[r²SCAN+rVV10] (2,4-dimethylpentadienyl)(ethylcyclopentadienyl)ruthenium adsorbed on bare Co(0001), coverage 0.68 per nm², intact (remark: this method missed its lab check; partly dissociated, with a bond stretched by over 18%; at best metastable, as a reacted form is lower in r2SCAN+rVV10): adsorption energy (negative if bound) = -2.07 eV
[CCSD(T)-corrected RPA+rSE//r²SCAN+rVV10] H2O adsorbed on α-cristobalite SiO2(101) with 4.9 OCH3 per nm², coverage 0.61 per nm², intact (remark: not checked against measurements; at best metastable, as a reacted form is lower in r2SCAN+rVV10): adsorption energy (negative if bound) = -0.44 eV
[vdW-DF2] OH adsorbed on θ-TaN(0001), with a full layer of NH in the places of the next N, coverage 1.12 per nm², intact (remark: not checked against measurements; an idealized termination; at best metastable, as a reacted form is lower in r2SCAN+rVV10; a bond of the surface opens): adsorption energy (negative if bound) = -2.57 eV
[rev-vdW-DF2] CH3I adsorbed on the (10-12) facet of TaSi2 with Si as the terminating layer (remark: this method missed its lab check): adsorption energy E_ads (negative = bound) = -0.60 eV, formation energy w.r.t. CH4(g) + HI(g) + H2(g) = 0.06 eV
[rev-vdW-DF2] CO/NiSi(111) adsorption system (Ni/Si-terminated, precovered with 5.2 Si atoms nm⁻²), periodic surface cell of 1.16 square nanometres (remark: this method missed its lab check on clean surfaces): adsorption energy E_ads (negative = bound) = -0.95 eV, shift in adsorption energy vs. the clean surface (positive if weaker) = 0.06 eV
[HSE06-D3//r²SCAN+rVV10] Cr(CO)6 adsorbed on the hydroxylated anatase TiO2 (001) surface (4.7 terminal OH nm⁻²), associative (non-dissociative) adsorption at 0.78 nm⁻² (remark: not checked against measurements; the real surface's reconstruction is left out): adsorption energy (negative if bound) = -0.69 eV
[r²SCAN+rVV10] acetylacetone (enol) adsorbed on Ru(0001), with a full layer of H in fcc hollows, associative (non-dissociative) adsorption at 0.99 nm⁻² (remark: not checked against measurements): adsorption energy (negative if bound) = -0.67 eV
[rev-vdW-DF2] atomic F adsorbed on Mo(110) precovered with 8.0 N per nm², 1.12 nm² cell (remark: this method missed its lab check on clean surfaces): adsorption energy E_ads (negative = bound) = -4.62 eV, shift in adsorption energy vs. the clean surface (positive if weaker) = 0.56 eV
[RPBE//rev-vdW-DF2] cyclic CH2CH2CH2CH2CH2 adsorbed on the Ni(111) surface (remark: the same calculation in rev-vdW-DF2 missed its lab check): adsorption energy E_ads (negative = bound) = 0.32 eV, formation energy relative to CH4(g) and H2(g) = 4.43 eV
[RPBE-D3//r²SCAN+rVV10] SiCl4/Si(111):H, with each top-layer Si bonded to a single H, associative (non-dissociative) adsorption at 0.87 nm⁻² (remark: not checked against measurements): adsorption energy (negative if bound) = -0.29 eV
[rev-vdW-DF2] NO adsorbed on tetragonal MoSi2(110) with mixed Mo/Si termination (remark: this method missed its lab check; some starts fell apart, so it may be short-lived): adsorption energy E_ads (negative = bound) = -3.18 eV, formation energy w.r.t. NH3(g) + H2O(g) + H2(g) = 1.03 eV
[optB88-vdW//rev-vdW-DF2] NO adsorbed on Si-terminated ZrSi2(021) (axes c < a < b) (remark: the same calculation in rev-vdW-DF2 missed its lab check; the surface itself rearranges): adsorption energy E_ads (negative = bound) = -2.97 eV, formation energy w.r.t. NH3(g) + H2O(g) + H2(g) = 1.13 eV
[r²SCAN+rVV10] SiH2Cl2 on H-terminated Si0.5Ge0.5(100)-(2×1), with one H per dimer atom, associative (non-dissociative) adsorption at 0.82 nm⁻² (remark: not checked against measurements; one random arrangement of the alloy): adsorption energy (negative if bound) = -0.30 eV
[RPBE-D3//r²SCAN+rVV10] AlMe2(OiPr) adsorbed on β-Si3N4(0001) with 6.0 NH2 and 6.0 NH per nm², associative (non-dissociative) adsorption at 0.67 nm⁻² (remark: not checked against measurements; counts from the monomer, though the vapour can be largely dimers): adsorption energy (negative if bound) = -1.69 eV
[RPBE-D3//r²SCAN+rVV10] HF adsorbed on fluorinated α-Al2O3(0001), with 5.1 terminal F and 5.1 bridging F per nm², coverage 0.73 per nm², intact (remark: not checked against measurements; a bond of the surface opens): adsorption energy (negative if bound) = -0.50 eV
[rev-vdW-DF2//r²SCAN+rVV10] SiHMe3 adsorbed on hydroxylated monoclinic ZrO2(-111), with 4.5 bridging OH per nm², associative (non-dissociative) adsorption at 0.75 nm⁻² (remark: not checked against measurements): adsorption energy (negative if bound) = -0.60 eV